First-principles data

We ran DFT-PBE on a vanadium dopant on a tungsten site in a sheet of WS2 (on 1 of 12 sublattice sites) (remark: doubtful) and found that its total spin moment ms of the cell is 0.455 Bohr magnetons and its largest local magnetic moment (spin contribution) is 0.085 Bohr magnetons.
When a (110) slab of SrMg (Pm-3m, No. 221) (slab thickness = 8.9 Å) is calculated with DFT-PBE, the workfunction is 2.82 eV.
We ran r2SCAN+D4 on a sheet of Bi4SeTe5 (P2/m, No. 10) (2 monolayers) and found that its EA is 4.46 eV.
When the neutral chlorine vacancy (site 1 of 3) in Cs5RbCl6 (P-3m1, No. 164) (36-atom supercell) is calculated with DFT-PBEsol, the largest local magnetic moment (spin contribution) is 0.017 Bohr magnetons.
We ran PBE+D3(BJ) on a tellurium dopant on a selenium site (site 1 of 3) in nevskite (BiSe) (on 1 of 18 sublattice sites) and found that its ΔE_sub is 0.32 eV.
When the neutral strontium vacancy in rocksalt SrO (32-atom supercell) is calculated with DFT-PBEsol, the average displacement of first-nearest-neighbor atoms away from the defect site is 0.195 Å and the maximum change in position of a host atom is 0.195 Å.
We ran DFT-r2SCAN on a neutral nickel interstitial in Co3NiSi8 (I4/mmm, No. 139) (pure-element reservoirs, 24-atom supercell) (remark: doubtful: it includes the strain energy of another functional's geometry) and found that its E_form is 0.06 eV.
We ran PET-MAD-S 1.6 (machine-learned potential) on a neutral phosphorus-on-aluminum antisite in AlP (Imm2, No. 44) (+0.8% biaxial (110) strain, 32-atom supercell, Al-rich conditions) and found that its E_form is 4.43 eV.